Simulation summary

| crystal | space group | case | theory | remark | result |
|---|---|---|---|---|---|
| rhombohedral WV6O12 | No. 148 | - | r²SCAN | - | a 8.934 Å; c-axis length 8.299 Å |
| orthorhombic PbCsBr3 | - | - | r²SCAN | - | calculated band gap 3.29 eV |
| ZrTi2Te6 | P-31m | sheet, 1 layer | r²SCAN+rVV10 | - | ΔE_f -0.81 eV per atom |
| orthorhombic AlAgO2(100) slab | No. 33 | film thickness 13.4 Å | HSE06 | - | nearest-neighbor distance averaged over all atoms 1.864 Å; film thickness (nucleus to nucleus) 12.22 Å; shortest nearest-neighbor distance 1.688 Å |
| tetragonal ScLa3Mg4 | No. 123 | point defect La_{Mg}^{0} (9-fold site), cell size N_atoms = 32 | r²SCAN | - | N(E) within ~0.4 eV of E_F 1.032 states/eV per atom |
| AuKBr3 | - | (100) thin film, ~11 Å thick, indexed on the ordered crystal's axes, outermost Br replaced by Cl | PBEsol | doubtful | calculated lowest direct band-gap energy E_dir 0.464 eV |
| tetragonal Pd4Te(110) slab | No. 114 | film thickness 3.8 Å | HSE06 | - | work function 4.92 eV |
| monoclinic Al2In3N3P2(010) slab | No. 8 | film thickness 3.6 Å | PET-MAD-S 1.6 (machine-learned potential) | - | surface energy σ 0.68 J m⁻² |
| La2AuCu | Pmn21 | - | PBEsol | - | N(E) within ~0.2 eV of E_F 0.745 states/eV per atom |
| orthorhombic BiCuSF2 | No. 63 | point defect v_{S}^{0}, cell size N_atoms = 30 | HSE06 | - | calculated largest energy gap near the Fermi level 2.505 eV; calculated energy gap between occupied and unoccupied states 2.505 eV |
| rhombohedral Mn3CrTa2 | No. 166 | point defect Zn_{Mn}, with 16.7% zinc | r²SCAN | doubtful: two programs disagree under PBEsol | net spin magnetisation per cell 6.534 Bohr magnetons; largest on-site spin moment 2.461 Bohr magnetons |
| orthorhombic Al2GaIn4P7 | No. 44 | point defect Se_{P} (site 3 of 7), 1 of 14 replaced | PBEsol | - | ΔE_sub 0.42 eV |